Calculated properties

RhBe3 (P63/mmc), no spin
functional: r²SCAN
bulk modulus: 169 GPa

CsN2V (No. 227)
functional: r2SCAN+rVV10
formation energy: -1.03 eV/atom